{"compound": "bixbyite In2O3", "space_group": "Ia-3", "system": "Mo on In's site next to N on O's site, charge +2, on the In site with 6 O at 2.13 to 2.23 Å, atom: Mo with 1 N at 1.75 Å and 5 O at 1.90 to 2.35 Å, part of the defect", "method": "r2SCAN ΔSCF", "remark": "such values missed their lab check, which had only other elements", "initial-state contribution to the Mo 3d core-level shift relative to substitutional Mo on the In site in charge state +3 [eV]": -1.36}